Computed values

trigonal PbAs$_{2}$O$_{6}$ (P$\bar{3}$1m, #162) (with the lattice vectors of HgAs$_{2}$O$_{6}$) was studied in PET-OMat-S (machine-learned potential) (remark: without LO-TO splitting), where its highest zone-center phonon frequency equals 750 cm⁻¹.